Formula & System & Method & Remark & Result \\
\hline
monoclinic (P21/c) Hf0.5Zr0.5O2 with Y on 6.25% of the cation sites and Ta on 6.25% of the cation sites & clamped to the polar phase's (001) plane at +2% biaxial strain, in its own lowest orientation, one quasi-random Hf14Zr14Y2Ta2O64 cell & r²SCAN+rVV10 & - & effective coordination number of tantalum 6.5; mean Ta bond length 2.041 Å; effective coordination number of oxygen 3.4; mean O bond length 2.132 Å \\
pristine W(110) compared with an amorphous Si$_{3}$N$_{4}$ surface carrying 4.3 NH$_{2}$ and 4.3 NH groups per nm² & initial uptake of HfCl4 after the inhibitor acetic acid (100 Pa; a layer with a one-molecule gap in each cell wherever it stays), p$_{precursor}$ = 10 Pa & transition-state theory on optB88-vdW//r²SCAN+rVV10 (no better than guessing on published processes) & r2SCAN+rVV10 missed its lab check on sticking probabilities; first steps on ideal surfaces, not a film's selectivity; one patch of a glass that a learned potential made; the limits are for a further step that takes 1 s or no time; the slab has a lower form; this approach missed its lab check on selectivity; uptake on Si3N4 may be too high; uptake on W(110) may be too low & lower limit of the common logarithm of the W(110)-to-Si$_{3}$N$_{4}$ uptake-rate ratio at 150 °C -25.3; lower limit of the common logarithm of the W(110)-to-Si$_{3}$N$_{4}$ uptake-rate ratio at 250 °C -23.9; lower limit of the common logarithm of the W(110)-to-Si$_{3}$N$_{4}$ uptake-rate ratio at 350 °C -22.7; orders of magnitude by which uptake on W(110) is faster than on Si$_{3}$N$_{4}$ at 150 °C, upper limit -15.5; orders of magnitude by which uptake on W(110) is faster than on Si$_{3}$N$_{4}$ at 250 °C, upper limit -13.6; orders of magnitude by which uptake on W(110) is faster than on Si$_{3}$N$_{4}$ at 350 °C, upper limit -12.0 \\
amorphous InGaZnO4 & O atom (bonded to 2 In and 2 Ga; 2.41 Å from the defect) at interstitial H (charge -1; as a hydroxyl; nearest metals Zn at 2.3 Å, Ga at 2.3 Å, In at 2.6 Å, Ga at 2.7 Å and Ga at 3.2 Å) & HSE06 on r²SCAN geometries & such values missed their lab check; a learned potential made the glass; it may ionize in a larger cell; metals trap two of the electrons, and in HSE06 such forms are almost never as stable as charge +1; includes a lasting rearrangement of the glass & C_Q (e²qQ/h) of ¹⁷O -2.79 MHz \\
H-capped Si(111) (every first-layer Si bearing a single H) & ordered monolayer of the alkene C14H12 (Si-H* + R-CH=CH2 → Si-CH2CH2R*, R = biphenyl-4-yl) & r²SCAN+rVV10 on rev-vdW-DF2 geometries & this kind of calculation missed its lab check & surface coverage that minimizes the energy per molecule (out of 3.13, 3.91 and 5.21) 3.91 molecules/nm² \\
a-SiO$_{2}$ (4.1 OH/nm²) & bis(acetylacetonato)dicarbonylruthenium adsorbed on a full inhibitor layer of acetic acid (bound by AcOH + OH* → C2H3O2* + H2O; 3.4 per nm²), at a gas pressure of 10 Pa, in a 1.45 nm² simulation cell & transition-state theory on rev-vdW-DF2//r²SCAN+rVV10 & not checked against measurements; crowded by its periodic images; one patch of a glass that a learned potential made; the slab has a lower form; with estimated vibrations & log₁₀ of the equilibrium fractional surface coverage of the undissociated molecule at 250 °C, reactions excluded -7.1 \\
gaseous SiH3(NHEt) & - & PBE0-D3(BJ) & - & dipole moment of the molecule, μ 1.26 D; HOMO eigenvalue -6.79 eV; theoretical E$_{gap}$ (HOMO-LUMO) 6.56 eV; ZPVE 282.2 kJ/mol; standard entropy S° at 298 K 333 J/(mol K); harmonic IR peak position of the most intense band 2161 cm-1 \\
the reaction TiCpCl3(g) + 7/2 SiH3N(CH3)2(g) → TiSi2(s) + 7/2 CH3NCH2(g) + 3/2 SiCl2(g) + 5/2 C2H4(g) + 9/2 H2(g) & - & optB88-vdW//rev-vdW-DF2 & this method missed its lab check, putting depositions too far uphill & electronic energy of reaction 7.97 eV; reaction free energy at 200 °C with each gas at 1 bar 2.50 eV; reaction free energy at 300 °C with each gas at 1 bar 1.49 eV; reaction free energy at 400 °C with each gas at 1 bar 0.47 eV \\
reaction Mo(N(CH3)2)* → Mo* + N(CH3)2* on Mo(110) precovered with 10.7 O per nm² & lateral cell area: 1.12 nm² & harmonic transition-state theory on r²SCAN+rVV10//rev-vdW-DF2 & the same calculation in rev-vdW-DF2 missed its lab check on clean surfaces' barriers; the layer has a lower arrangement that the search missed; the barrier may be too high, as the path starts above the reactants' lowest state; the layer rearranges into a higher form than its reference, and a lower one may exist & log10 of the reverse rate constant in s⁻¹ at 300 °C, per site at unit coverages 2.7 \\
t-ZrO$_{2}$:Ca (P42/nmc) with 3.12% Ca on the cation sublattice and 1.56% charge-compensating V_O on the O sublattice & -3% biaxial strain relative to the polar phase's (001) plane, lowest-energy orientation for this phase, one Zr$_{31}$CaO$_{63}$ SQS cell & r2SCAN meta-GGA & the same calculation in r2SCAN+rVV10 missed its lab check & energy above the polar Pca2_1 film -14.4 meV per formula unit \\
gas-phase ion-pair formation e⁻ + BMe(NMe3) → B(NMe3)⁺ + CH3⁻ + e⁻ & - & ωB97M-V//ωB97X-D3(BJ) & not checked against measurements & thermochemical threshold E$_{th}$(0 K) 8.65 eV \\
a-WO$_{3}$ with 4.1 OH/nm² (W native oxide model) & reaction O-H* + Hf(NMe2)4 → O-Hf(NMe2)3* + HNMe2 (Hf(NMe2)4 = tetrakis(dimethylamido)hafnium) at a full inhibitor layer of trimethoxy(propyl)silane (bound by Si(nPr)(OMe)3 + H* → SiC5H13O2* + CH4O; 2.0 per nm²), less one molecule per cell,, slab cell with a surface area of 1.46 nm² & rev-vdW-DF2//r²SCAN+rVV10 & not checked against measurements; one patch of a glass that a learned potential made & E(adsorbed products) − E(separated reactants) -1.69 eV; reaction energy from the separated reactants to the separated products -1.20 eV \\
amorphous-phase Si$_{2}$N$_{2}$O & reaction Si-O + HCl → Si-Cl + H-O of one molecule with one Si-O bond, for one representative 1.64 Å Si–O bond, attacked Si coordinated by 1 O and 3 N, leaving O by 2 Si, Si–O–Si angle 126° & PBE0-D3(BJ) on r²SCAN+rVV10 geometries & barely checked against measurements; a learned potential made the glass; probably about 0.2 eV too low, to judge by coupled cluster on molecules & energy of the activated complex relative to the free gas and the bare glass 2.83 eV; E$_{a}$ (from the molecule's lowest state next to the bond) 2.91 eV \\
bare W(110) & (diisopropylamino)silane adsorbed, 1.13 nm² cell & transition-state theory on rev-vdW-DF2//r²SCAN+rVV10 & this method missed its lab check on desorption & Arrhenius desorption activation energy of the intact molecule at 250 °C 3.14 eV; log10(k$_{des}$/s⁻¹) for molecular desorption at 150 °C -18.4; log10(k$_{des}$/s⁻¹) for molecular desorption at 250 °C -11.2; log10(k$_{des}$/s⁻¹) for molecular desorption at 350 °C -6.4; log10(k$_{des}$/s⁻¹) for molecular desorption at 450 °C -2.9 \\
Lu-doped wurtzite GaN with Lu on 8.33% of cation sites & (0001) layer biaxially strained by -3%, one quasi-random Ga$_{44}$Lu$_{4}$N$_{48}$ structure, one polar domain & DFT-LDA & the same calculation in r2SCAN+rVV10 missed its lab check & effective thin-film piezoelectric coefficient d$_{33}$,f (substrate-clamped, along the surface normal) 1.23 pm/V \\
zincblende InAs & $\mathrm{Sn_{As}}$ & DD-RSH-CAM & - & d$_{min}$(Sn–In), q = +1 2.72 Å; displacement of Sn from the lattice site in charge state +1 0.01 Å; d$_{min}$(Sn–In), q = 0 2.70 Å; displacement of Sn from the lattice site in charge state 0 0.01 Å; d$_{min}$(Sn–In), q = -1 2.70 Å; displacement of Sn from the lattice site in charge state -1 0.03 Å \\
In on Sn's site in free-standing monolayer 1T-SnS2 & - & HSE06 hybrid DFT & one charge is never the lowest in HSE06 (negative U); such values missed their lab check & charge-state transition level (1+/0) referenced to the VBM 1.27 eV; donor ionization energy (1+/0) 1.26 eV; charge-state transition energy E(+1/0) on the absolute vacuum scale -6.18 eV; acceptor ionization energy (0/1−) 0.62 eV; charge-state transition level (0/1−) under the CBM 1.90 eV; charge-state transition energy E(0/-1) on the absolute vacuum scale -6.82 eV \\
aniline on the clean Ni(111) surface & molecular adsorbate, areal density 1.20 nm⁻² & rev-vdW-DF2 & the same calculation in r2SCAN+rVV10 missed its lab check & adsorption energy, defined as E(adsorbate/surface) − E(surface) − E(free adsorbate) -2.08 eV \\
MFM capacitor at V = 0 (film: Pca21 ZrO$_{2}$ (001), both electrodes: Mo (110)) & 4 cation planes thick, bcc Mo strained to fit the film, abrupt single-domain model, polarization counted from cubic fluorite, polarity named as it started, at the interface that the polarization points toward & r²SCAN+rVV10 & not checked against measurements; the film didn't stay uniform, so its phase and any polarization are only the starting ones; the film reconstructed here & areal density of contacts between oxygen in the film and molybdenum in the electrode 11.3 per nm²; length of the shortest contact between oxygen in the film and molybdenum in the electrode 2.11 Å; avg. contact length, film O to electrode Mo 2.18 Å; areal density of contacts between zirconium in the film and molybdenum in the electrode 26.3 per nm²; length of the shortest contact between zirconium in the film and molybdenum in the electrode 2.78 Å; avg. contact length, film Zr to electrode Mo 3.23 Å \\
gaseous PCl2(SMe)⁺ & doublet, cation of: dichloro(methanethiolato)phosphine & ωB97X-D3(BJ) & - & zero-point energy 1.197 eV; lowest harmonic wavenumber ν̃_min 69 cm-1; highest normal-mode frequency (harmonic) 3212 cm-1 \\
HexSH adsorbed on 4H-SiC(0001), with one OH on each top Si atom & molecular adsorbate, areal density 0.56 nm⁻² & HSE06-D3//r²SCAN+rVV10 & not checked against measurements; an idealized termination & adsorption energy, defined as E(adsorbate/surface) − E(surface) − E(free adsorbate) -0.63 eV \\
bare, unpassivated (110) NiAl & F atom (bonded to Mo; F-Mo 1.87 Å) of intact adsorbed MoF6, 1.08 nm⁻² coverage & r²SCAN ΔSCF on r²SCAN+rVV10 geometries & its lab check passed, but had no case like this; partly dissociated, with a bond stretched by over 18% & F 1s core-level binding energy relative to E$_{F}$ (calibrated against one experimental peak) 683.09 eV \\
gaseous CrBr3⁺ & triplet, cation of: chromium tribromide & ωB97X-D3(BJ) & a ground state's spin is unsure & zero-point energy 0.082 eV \\
ferroelectric orthorhombic (Pca2_1) HfO$_{2}$ with 3.12% uncompensated oxygen vacancies (per O site) & Hf$_{32}$O$_{62}$ cell relaxed to zero stress, P reversal in 32 f.u., lowest-energy path obtained with no constraints imposed & DFT (PBEsol) & not checked against measurements; may be too low; a path that begins at a vacancy wasn't tried & ferroelectric switching barrier 58.4 meV per formula unit \\
Hf$_{0.5}$Zr$_{0.5}$O$_{2}$ (orthorhombic) between TiN(111) contacts & N atom (bonded to 6 Ti at 2.05 to 2.15 Å; 1.2 Å into the electrode from the electrode's outer plane that the polarization points away from) in a stack & r²SCAN ΔSCF & atoms' shifts narrowly missed their lab check; one small model of the interface; the stack's own moments are left out & N 1s core-level binding energy referenced to E$_{F}$ and calibrated against one experimental peak 397.54 eV; XPS binding-energy shift of N 1s referenced to the average line in the electrode's interior 0.48 eV \\
the reaction cyclo[CCH2CH2CHCHCH2CHCH]* + O* → cyclo[CCCH2CH2CHCHCH2CH]* + OH* on Rh(211) & - & r²SCAN+rVV10//rev-vdW-DF2 & not checked against measurements; the slab's lower magnetic state isn't used & reaction energy at infinite separation of the adsorbed species -0.46 eV \\
gas-phase dissociation AlH3(NHMe2) → AlH3 + HNMe2 & - & B2GP-PLYP-D3(BJ)//ωB97X-D3(BJ) & not checked against measurements & bond dissociation energy at 0 K 1.35 eV \\
gas-phase reaction W(iPr)F5 → WF5 + iPr & - & r²SCAN-D4//PBE0-D3(BJ) & - & ΔH$_{diss}$(298 K) of the bond 193.4 kJ/mol \\
bare Ru(0001) slab & reaction HfCp(NMe2)3 → Hf(C5H5)(NMe2)2* + NMe2* (HfCp(NMe2)3 = (cyclopentadienyl)tris(dimethylamido)hafnium) at a full inhibitor layer of 1-hexyne (bound by BuCCH → C6H9* + ½ H2; 6.3 per nm²), less one molecule per cell,, at a gas pressure of 10 Pa, in a 1.57 nm² simulation cell & transition-state theory on optB88-vdW//r²SCAN+rVV10 & not checked against measurements; a structure isn't fully relaxed; a surface atom is drawn up, over an unknown barrier; from a constrained structure, not a true saddle; the final products' energy is unknown; with estimated vibrations & lg(r$_{net}$ / s⁻¹) per site, competing pathways excluded, T = 150 °C -78.0; lg(r$_{net}$ / s⁻¹) per site, competing pathways excluded, T = 250 °C -64.5; lg(r$_{net}$ / s⁻¹) per site, competing pathways excluded, T = 350 °C -55.2 \\
a-HfO$_{2}$ (6.7 OH/nm²) & reaction HexSH → C6H13S* + H* (by S-H scission; HexSH = hexanethiol), at a gas pressure of 10 Pa, in a 1.19 nm² simulation cell & transition-state theory on HSE06-D3(BJ)//r²SCAN+rVV10 & r2SCAN+rVV10 missed its lab check on sticking probabilities; one patch of a glass that a learned potential made; other bonds change too; the product can fall back, so it assumes a further step that takes 1 s; with estimated vibrations & lg(r$_{net}$ / s⁻¹) per site, competing pathways excluded, T = 150 °C -3.1; lg(r$_{net}$ / s⁻¹) per site, competing pathways excluded, T = 250 °C -3.5; lg(r$_{net}$ / s⁻¹) per site, competing pathways excluded, T = 350 °C -5.3; lg(r$_{net}$ / s⁻¹) per site, competing pathways excluded, T = 450 °C -6.6 \\
the reaction CH3CH(CH2)NC(CH3)N* → CH3C(N)NCH(CH2)CH2* + H* on Al/Co-terminated CoAl(110) & - & rev-vdW-DF2 & - & TS C···H distance (bond cleavage) 1.52 Å; imaginary frequency of the transition state (magnitude, rigid slab) 872 cm-1; transition-state net Bader charge of the adsorbate -2.26 e; change in forward activation energy on including zero-point energy -0.18 eV \\
transition state in the aqueous oxidation of the Si-H bond of Si(SiH3)3-H (a cluster model of silicon) by peracetic acid & 3 further explicit waters, etchant at 1 mol/L, one-step oxidation; at this point: Si-O forms, H-O forms, Si-H breaks, O-O breaks and 2 H transfers & B3LYP-D4/C-PCM & - & Si(central)–H(leaving) bond length 1.597 Å; imaginary frequency magnitude 786 cm-1; forming Si–O bond distance 2.901 Å; entering group–reaction centre–leaving group angle 10 degrees \\
zincblende GaAs & $\mathrm{Re_{Ga}}$ & DD-RSH-CAM & spin-orbit coupling matters here, and is left out; less sure for a partly filled d or f shell; a charge may not be stable & acceptor ionization energy (0/1−) 1.51 eV; charge-state transition level (0/1−) under the CBM 0.06 eV \\